Calculated properties

bare ruthenium(0001), reaction HfCl4 → HfCl3* + Cl* at a full inhibitor layer of methanesulfonic acid (bound by MeSO3H → CH3SO3* + ½ H2; 5.7 per nm²), lateral cell area: 1.57 nm² by r²SCAN+rVV10 (remark: includes a rearrangement of the surface; the inhibitors move aside, over an unknown barrier) → Bader charge of the reacting Ru atom at the transition state 0.07 e, Bader charge of the reacting Hf atom at the transition state 2.52 e, Bader charge of the reacting Cl atom at the transition state -0.63 e